When UAs (P63/mmc) is calculated with r2SCAN (remark: doubtful), the lowest zone-center optical phonon frequency (negative if imaginary) is 54.65 cm-1. We ran MACE-MPA-0 (machine-learned potential) on Co3FeNi2 (P3m1, no. 156) and found that its lowest zone-center optical phonon frequency (negative if imaginary) is 61.09 cm-1. We ran PET-MAD-S 1.6 (machine-learned potential) on ZrTaGaC (P-3m1, no. 164) and found that its lowest zone-center optical phonon frequency (negative if imaginary) is 70.97 cm-1. When C8H6Te2 (P21/c, no. 14) is calculated with HSE06+D3(BJ), the lowest zone-center optical phonon frequency (negative if imaginary) is 30.45 cm-1. When MgSbTe2Cl (C2/m, no. 12) is calculated with PBEsol, the lowest zone-center optical phonon frequency (negative if imaginary) is 41.44 cm-1. When Ca2NiI (P21/m, no. 11) is calculated with PET-OMat-S (machine-learned potential), the lowest zone-center optical phonon frequency (negative if imaginary) is 55.28 cm-1. When MgAg2SnSe4 (I-42m, no. 121) is calculated with PET-OMat-S (machine-learned potential), the lowest zone-center optical phonon frequency (negative if imaginary) is 28.06 cm-1. We ran PBEsol on MgHg2Te3 (Cc, no. 9) and found that its lowest zone-center optical phonon frequency (negative if imaginary) is 19.80 cm-1. When Sc2Pd2Ge3 (Cmcm) is calculated with PET-OMat-S (machine-learned potential), the lowest zone-center optical phonon frequency (negative if imaginary) is 36.72 cm-1. When InAlO3 (Pm-3m) is calculated with PBEsol, the lowest zone-center optical phonon frequency (negative if imaginary) is -310.5 cm-1. We ran rVV10 on C5H3At2N (Fmm2) and found that its lowest zone-center optical phonon frequency (negative if imaginary) is 27.60 cm-1. When Fe2Co2In (R-3m, no. 166) is calculated with PET-OMat-S (machine-learned potential), the lowest zone-center optical phonon frequency (negative if imaginary) is 169.2 cm-1. We ran PET-OMat-S (machine-learned potential) on Tl2GeClBr5 (I4mm, no. 107) and found that its lowest zone-center optical phonon frequency (negative if imaginary) is -29.24 cm-1. When Fe2Au6Li (C2/m, no. 12) is calculated with MACE-MPA-0 (machine-learned potential), the lowest zone-center optical phonon frequency (negative if imaginary) is 49.02 cm-1. When In3Al5N7P (P3m1, no. 156) is calculated with PET-OMAD-S (machine-learned potential), the lowest zone-center optical phonon frequency (negative if imaginary) is 39.32 cm-1. When CsMg2Cd2As3 (Pmmm, no. 47) is calculated with PBEsol, the lowest zone-center optical phonon frequency (negative if imaginary) is 39.51 cm-1.